DFT results

DFT (r2SCAN) predicts that the (001) surface of LaSiP3 in P21/c (ending in P over Si) has an outward relaxation of surface P atoms relative to the slab center of 0.09 Å.
r2SCAN+U gives the (110) surface of NiAl2O4 in P4122 (ending in Al over 2 O) an outward relaxation of surface Al atoms relative to the slab center of -1.17 Å.
DFT (r2SCAN) gives the (100) surface of Ba3GeO5 in I4/mcm (ending in Ba over 2 O) an outward relaxation of surface Ba atoms relative to the slab center of -0.18 Å.
DFT (r2SCAN) predicts that the BaSb2O6(0001) surface in P-31m (top layer half a layer of Ba, then 3 O) has an outward relaxation of surface Ba atoms relative to the slab center of -0.46 Å.